Task: estimate the RPBE on r²SCAN geometries result for an extra Ga atom in amorphous Ru72B28 (relaxed from the largest voids, mean over sites) (remark: the same calculation in r2SCAN missed its lab check; a learned potential made the glass; other atoms move most in some hops; single hops understate the barrier to diffusion).
Answer: lowest single-hop migration barrier 1.53 eV

Q: What does r2SCAN meta-GGA give for an extra Re atom in amorphous Ir45Ta55 (relaxed from the largest voids, mean over sites) (remark: this method missed its lab check; a learned potential made the glass; single hops understate the barrier to diffusion)?
A: The lowest single-hop migration barrier is 1.58 eV.

Task: estimate the PBEsol on r²SCAN geometries result for amorphous Ni₅₀Zr₅₀ with one added Zn atom (atom relaxed after insertion at the largest voids, unweighted mean over sites) (remark: the same calculation in r2SCAN missed its lab check; a learned potential made the glass; single hops understate the barrier to diffusion).
Answer: lowest single-hop migration barrier 0.76 eV

Task: estimate the RPBE on r²SCAN geometries result for an extra Pd atom in amorphous TiSi (relaxed from the largest voids, mean over sites) (remark: the same calculation in r2SCAN missed its lab check; a learned potential made the glass; single hops understate the barrier to diffusion).
Answer: lowest single-hop migration barrier 1.14 eV and solution energy at the saddle point of the lowest-barrier hop, relative to bulk Pd 0.46 eV

Task: estimate the RPBE on r²SCAN geometries result for amorphous NbN with one added B atom (atom relaxed after insertion at the largest voids, unweighted mean over sites) (remark: the same calculation in r2SCAN missed its lab check; a learned potential made the glass; single hops understate the barrier to diffusion).
Answer: lowest single-hop migration barrier 1.16 eV and solution energy at the saddle point of the lowest-barrier hop, relative to bulk B 1.57 eV

Task: estimate the RPBE on r²SCAN geometries result for an extra In atom in amorphous Ru50Zr50 (relaxed from the largest voids, mean over sites) (remark: the same calculation in r2SCAN missed its lab check; a learned potential made the glass; a lower path may be missing; some hops end in hardly any well; single hops understate the barrier to diffusion).
Answer: lowest single-hop migration barrier 1.56 eV

Q: What does PBEsol on r²SCAN geometries give for an extra Mg atom in amorphous Mo2C (relaxed from the largest voids, mean over sites) (remark: the same calculation in r2SCAN missed its lab check; a learned potential made the glass; single hops understate the barrier to diffusion)?
A: The lowest single-hop migration barrier is 1.84 eV and the solution energy at the saddle point of the lowest-barrier hop, relative to bulk Mg is 3.61 eV.

Task: estimate the RPBE on r²SCAN geometries result for amorphous NbN with one added Sb atom (atom relaxed after insertion at the largest voids, unweighted mean over sites) (remark: the same calculation in r2SCAN missed its lab check; a learned potential made the glass; other atoms move most in some hops; the glass settled further at some sites; single hops understate the barrier to diffusion).
Answer: lowest single-hop migration barrier 2.31 eV

Q: What does r2SCAN meta-GGA give for amorphous Ru₇₀Ta₃₀ with one added Ge atom (atom relaxed after insertion at the largest voids, unweighted mean over sites) (remark: this method missed its lab check; a learned potential made the glass; other atoms move most in some hops; single hops understate the barrier to diffusion)?
A: The lowest single-hop migration barrier is 1.32 eV.

Q: What does RPBE on r²SCAN geometries give for amorphous W₂C with one added Ge atom (atom relaxed after insertion at the largest voids, unweighted mean over sites) (remark: the same calculation in r2SCAN missed its lab check; a learned potential made the glass; single hops understate the barrier to diffusion)?
A: The lowest single-hop migration barrier is 2.19 eV.